{"compound": "Mg3IrAu2", "space_group": "P4/mmm", "system": "(110) surface, 13.4 Å film", "method": "v2-sregTM", "density of states within about 0.2 eV of the Fermi level [states/eV per atom]": 0.377}
{"compound": "ordered CoGa₀.₅Al₀.₅", "system": "(110) film, approx. thickness 8 Å, Hf instead of the outermost Al", "method": "PBEsol", "density of states within about 0.2 eV of the Fermi level [states/eV per atom]": 0.576}
{"compound": "PtAuAgZn (110)", "space_group": "P4mm, #99", "system": "8.1 Å thick", "method": "r2SCAN", "remark": "doubtful", "density of states within about 0.2 eV of the Fermi level [states/eV per atom]": 0.342}
{"compound": "Heusler HfNi₂Al (110)", "space_group": "Fm3̄m, #225", "system": "4.3 Å thick", "method": "r2SCAN", "density of states within about 0.2 eV of the Fermi level [states/eV per atom]": 0.895}